Simulation summary

layered hexagonal (held flat) AlN with Zn on 12.5% of the cation sites and Ti on 12.5% of the cation sites, stress-free, one quasi-random Al36Zn6Ti6N48 cell by LDA (remark: not checked against measurements) -> lattice constant a 3.311 Å, lattice constant c 4.177 Å
amorphous InGaZnO4 surface with an OH density of 6.9 nm⁻², reaction O-MoO2Cl* + H2O → O-MoO2(OH)* + HCl (co-reactant's ligand exchange; following O-H* + MoO2Cl2 → O-MoO2Cl* + HCl; the grafted Mo is bonded to one O and one OH of the surface), 1.16 nm² supercell by r2SCAN+rVV10 (remark: one patch of a glass that a learned potential made) -> zero-point correction to the adsorption energy before reaction 0.09 eV, zero-point correction to the reaction energy (from the separated reactants to the separated products) -0.05 eV
Mo(110) with 0.9 Br/nm² on the terrace, etch step *MoBr2 + *Br → MoBr3(g) (the Mo is an adatom, and takes Br from the terrace), 1.12 nm² supercell by rev-vdW-DF2//r2SCAN+rVV10 (remark: not checked against measurements; a higher saddle may lie on the way; other bonds change too; the saddle may be that of another motion) -> activation barrier 0.67 eV, reverse barrier (from the adsorbed products) 0.12 eV
gas-phase dissociation SnH2(NMe2)2 → SnH(NMe2)2 + H by ωB97M-V//ωB97X-D3(BJ) (remark: not checked against measurements) -> bond dissociation energy at 0 K 2.98 eV
clean Si(100)-p(2×2) surface with asymmetric dimers, Pt atom (in C2H6Pt; bonded to 2 C, and to 2 Si of the surface) of reacted Pt(MeCp)Me3 (split into C8H13Pt (on Si) and CH3 (on Si)), adsorbate coverage of 0.85 per nm² by r2SCAN on r2SCAN+rVV10 geometries (remark: other products may be lower) -> Bader charge of Pt (ground state) -0.25 e, Bader charge of Pt (with the core hole, counting its charge) -0.15 e, adsorbate's gain of Bader electrons with the core hole (which overstates the charge transfer) 0.50
gas-phase dissociation HfMeCl3 → HfCl3 + CH3 by B2GP-PLYP-D3(BJ)//ωB97X-D3(BJ) (remark: not checked against measurements) -> bond dissociation energy at 0 K 3.36 eV
Ti substituting for Cu at the Σ5 (310)[001] symmetric tilt grain boundary in θ-CuAl2, substituting for Cu 1.2 Å from the boundary plane, one solute atom per 0.91 nm² by r²SCAN (remark: not checked against measurements; the solute has traded sites with a host atom; the solute relaxes over 1 Å off that site) -> segregation energy from a substitutional site in bulk CuAl2 (negative if bound) -0.70 eV
STHs (O-O peroxide defect, q = +2) in a-In-Zn-O (In/Zn = 1/5), within a few angstroms of a valence-band-edge oxygen atom, originally with zinc neighbors at 1.94, 1.99, 2.03 and 2.06 Å by HSE06 (relaxed in HSE06) (remark: a learned potential made the glass; not checked against measurements, and a related check on crystals missed; one site in one model; includes a lasting rearrangement of the glass) -> transition level below conduction band (+2/0) 1.62 eV, transition level below conduction band (+2/+1) 1.25 eV, transition level above valence band (+2/0) 0.59 eV, transition level above valence band (+2/+1) 0.96 eV
4H-SiC [P63mc], F on C's site next to P on Si's site, 4H polytype, charge +1, spin 1/2, on the hexagonal site of Si and the quasi-cubic site of C, about C1 symmetry, nucleus: Si with 4 C at 1.88 to 1.89 Å, 2.94 Å from the atom with the most spin by HSE06 (remark: the isotropic part lacks core polarization) -> principal ²⁹Si hyperfine value (smallest in size) -34.3 MHz, principal ²⁹Si hyperfine value (middle in size) -35.3 MHz, principal ²⁹Si hyperfine value (largest in size) -42.1 MHz
Al1 Ru1 [Pm-3m, no. 221], self-supporting film (orientation (110), thickness 2.95 nm), slab of 14 atomic layers, ordered H adlayer (7.9 atoms/nm²) on the top surface, 300 K, transport along [001], projected onto atomic spheres by r²SCAN (remark: a slightly lower magnetic state may exist) -> share of the ballistic conductance (layer 12 from the top, Al/Ru) 6.7 %, share of the ballistic conductance (layer 13 from the top, Al/Ru) 7.1 %, share of the ballistic conductance (layer 14 from the top, Al/Ru) 8.6 %
Cl-substituted monolayer MoS2 with 11.5 S atoms per nm² replaced, 1.40 nm² supercell by r2SCAN+rVV10 -> number of broken back bonds in the cell 0.0
Σ67 (972)[-111] symmetric tilt grain boundary in fcc Al by r²SCAN -> shortest Al-Al distance 2.54 Å
bare TiSi2(001) in the C54 phase, tricarbonyl(2,3-dimethylbutadiene)ruthenium adsorbed, 1.57 nm² supercell, gas pressure 10 Pa by transition-state theory on r2SCAN+rVV10 (remark: not checked against measurements; the slab has a lower form) -> log10 of the equilibrium fractional coverage by the intact molecule, ignoring reactions (250 °C) 0.0
Ge3 Sc5 [P63/mcm, no. 193], r2SCAN lattice parameters and atomic positions by r2SCAN + SOC + Boltzmann transport with a constant mean free path (remark: the same calculation in r2SCAN missed its lab check) -> apparent carrier density from the size of the mean Hall coefficient at 295 K 0.975 ×10²² cm⁻³, Hall mobility at 295 K per nm of mean free path 1.81 cm²/(V s)
the gas-phase dissociative ionization e⁻ + TaCl4(StBu) → TaCl4 + StBu⁺ (rearranged) + 2 e⁻ by PBE0-D3(BJ)//ωB97X-D3(BJ) (remark: not checked against measurements) -> thermochemical threshold energy at 0 K 9.04 eV
gaseous OsBr4, name: osmium tetrabromide by r2SCAN-D4//ωB97X-D3(BJ) (remark: a ground state's spin is unsure) -> electronic energy of the quintet relative to the singlet -0.02 eV, electronic energy of the triplet relative to the singlet 0.24 eV
Q³ α-cristobalite SiO2(101) surface (4.9 SiOH nm⁻²), band of the Hf-H stretch of HfH bonded to five C, N and O (one mode per cell) at the reacting site after the step O-Hf(C5H5)(NMe2)2* → O-HfH(C5H5)(NMe2)* + MeN=CH2 (earlier: HfCp(NMe2)3 binds at O-H and loses NMe2 as HNMe2), 1.6 nm² surface cell by PBEsol (remark: not checked against measurements; the product may have lower forms; rough, from few k-points) -> infrared intensity (per cell, summed over both in-plane directions) 650 km/mol
Al1 Mo3 [Pm-3n, no. 223], H bound to the Mo vacancy, 3 Mo and 1 Al around the hydrogen atom by r²SCAN -> vibrational energy ħω of H in the fixed host (lowest of three modes) 113 meV, vibrational energy ħω of H in the fixed host (middle of three modes) 113 meV, vibrational energy ħω of H in the fixed host (highest of three modes) 165 meV
slab model of the antipolar orthorhombic Pbca HfO2 (100) surface (free-standing, 6 cation layers), Miller indices refer to a 10.0 × 5.2 × 5.0 Å cell, 1×2 supercell, clean surfaces by HSE06 on r2SCAN+rVV10 geometries (remark: this method missed its lab check; the k-mesh can miss a band edge) -> ionisation energy (from the bulk band edge, mean of both faces) 8.71 eV
Be-alloyed rock-salt MgO containing 4 Be in place of Mg per 16 formula units, single SQS, (111) film under +2% biaxial strain, space group P1, pseudocubic axes a ≤ b ≤ c by PBEsol (remark: not checked against measurements; for one orientation of the dopants) -> lattice constant a 4.210 Å, lattice constant b 4.221 Å, lattice constant c 4.241 Å, volume per formula unit 18.81 Å³, largest deviation of a cell angle from 90° 2.5 degrees
La1 Ni2 Si2 [I4/mmm, no. 139], r2SCAN lattice parameters and atomic positions by HSE06 + Boltzmann transport with a constant mean free path (remark: the same calculation in r2SCAN missed its lab check) -> ordinary weak-field Hall coefficient at 295 K (negative if electron-like) (field along a) 1.29 ×10⁻¹⁰ m³/C, ordinary weak-field Hall coefficient at 295 K (negative if electron-like) (field along c) -1.76 ×10⁻¹⁰ m³/C, ordinary weak-field Hall coefficient at 295 K (negative if electron-like) (averaged over directions) 0.273 ×10⁻¹⁰ m³/C
hexagonal Ni2Si, r2SCAN lattice parameters and atomic positions by LAK + Boltzmann transport with a constant relaxation time (remark: the same calculation in r2SCAN missed its lab check on Hall coefficients for a constant mean free path; the lattice has imaginary phonons at 295 K in one or more functionals) -> ordinary weak-field Hall coefficient at 295 K (negative if electron-like) (field along a) 0.378 ×10⁻¹⁰ m³/C, ordinary weak-field Hall coefficient at 295 K (negative if electron-like) (field along c) 2.03 ×10⁻¹⁰ m³/C, ordinary weak-field Hall coefficient at 295 K (negative if electron-like) (averaged over directions) 0.928 ×10⁻¹⁰ m³/C
c-Ge (Fd-3m) at a substitutional Ga doping level of 2.0×10²⁰ cm⁻³ (atomic fraction 0.463%), neutral dopants arranged periodically, fixed undoped r2SCAN cell, without spin-orbit interaction, E_c evaluated at L by LAK on r2SCAN geometries (remark: the same calculation in HSE06 missed its lab check) -> rise of the absorption edge 0.264 eV, optical effective mass of the holes 0.269 m_e, unscreened plasma energy 1.02 eV
amorphous In-Ga-Zn oxide (In:Ga:Zn = 1:2:1), O atom (bonded to 1 In and 2 Ga; 2.99 Å from the defect) at interstitial H (charge -1; as H on metal; nearest metals Zn at 1.7 Å, In at 2.0 Å, In at 2.6 Å, Zn at 3.0 Å and Ga at 3.1 Å) by HSE06 on r2SCAN geometries (remark: such values missed their lab check; a learned potential made the glass; usually not the lowest form at this charge) -> quadrupole coupling C_Q of ¹⁷O 4.94 MHz
a-Si3N4 with an areal density of 4.3 per nm² for NH2 and 4.3 per nm² for NH, reaction C2H3O2* + H* → AcOH at a full inhibitor layer of acetic acid (bound by AcOH + NH2* → C2H3O2* + NH3; 4.3 per nm²), surface cell area 1.16 nm² by HSE06-D3(BJ)//r2SCAN+rVV10 (remark: r2SCAN+rVV10 missed its lab check on layers' densities and losses; its edge-sharing tetrahedra may be unusually reactive; one patch of a glass that a learned potential made; the slab has a lower form) -> reaction energy (to the adsorbed products) 1.97 eV, reaction energy (to the separated products) 4.16 eV, desorption energy of the gaseous product 2.19 eV
cubic BAs [F-43m], interstitial Al, charge +1 by r²SCAN (remark: rough, as its electronic state depends on the k-points) -> on-site force constant of Al (softest direction) 14.5 eV/Å², on-site force constant of Al (intermediate direction) 14.5 eV/Å², on-site force constant of Al (stiffest direction) 16.0 eV/Å²
2H-WSe2 (P63/mmc) with Ta on 4.17% of the W sites (6.7×10²⁰ cm⁻³), bulk layered crystal, periodic array of neutral dopants, at the undoped r2SCAN+rVV10 lattice, no spin-orbit coupling by TASK on r2SCAN+rVV10 geometries (remark: not checked against measurements) -> number of free holes per dopant 1
bare Ru(0001), reaction [C6H4N3]H* + Hf(NMe2)4 → [C6H4N3]Hf(NMe2)3* + HNMe2 (Hf(NMe2)4 = tetrakis(dimethylamido)hafnium) at a full inhibitor layer of benzotriazole (bound by benzotriazole → C6H5N3*; 1.9 per nm²), 1.57 nm² cell, gas at 10 Pa by transition-state theory on optB88-vdW//r2SCAN+rVV10 (remark: not checked against measurements; a higher saddle may lie on the way; with estimated vibrations) -> log10 of the net rate per site in s⁻¹, ignoring competing reactions (150 °C) 4.0, log10 of the net rate per site in s⁻¹, ignoring competing reactions (250 °C) 2.4, log10 of the net rate per site in s⁻¹, ignoring competing reactions (350 °C) 1.0
Al-doped, O-deficient tetragonal HfO2 (P42/nmc) with Al on 6.25% of cation sites and compensating vacancies on 1.56% of O sites, coherent with the (111) plane of the polar phase at +2% biaxial strain, in its own most stable orientation, one SQS supercell (Hf30Al2O63) by r2SCAN+rVV10 (remark: not checked against measurements; the tetragonal cell is distorted, and is tetragonal only on average) -> mean optical permittivity 4.60
dissociation of adsorbed HCl into adsorbed Cl and H on the Si-terminated (112) surface of tetragonal MoSi2 at an initial oxygen coverage of 14.5 atoms/nm², supercell area of 1.24 nm² by RPBE//rev-vdW-DF2 (remark: the layer has a lower arrangement that the search missed; the surface itself rearranges; the layer rearranges into a higher form than its reference, and a lower one may exist; may include a further rebuilding of the surface) -> energy of the transition state relative to the gas-phase reactant 0.94 eV, energy of the transition state less that on the clean surface, both relative to the gas 0.65 eV
amorphous phase of HfSiO4, one H2 molecule, at one supercell's bottleneck, ringed by 2 Hf, 4 Si and 6 O atoms and centred 2.23 Å from the nearest atom of the empty host, with a closest H–O contact of 2.12 Å by rev-vdW-DF2 on r2SCAN+rVV10 geometries (remark: not checked against measurements; a learned potential made the glass) -> barrier to permeation (highest point of the easiest path through the glass, relative to the free gas) 0.42 eV, barrier to diffusion (highest point of the easiest path through the glass, relative to the lowest site) 0.59 eV
clean (-111)-oriented slab of monoclinic ZrO2, etch step *Zr + *OH + HF(g) → *Zr-F + H2O(g) (HF turning OH into H2O; once the site has reacted with 1 HF), 1.33 nm² supercell by ωB97M-V//r2SCAN+rVV10 (remark: not checked against measurements; other bonds change too) -> adsorption energy before reaction (negative if bound) -0.79 eV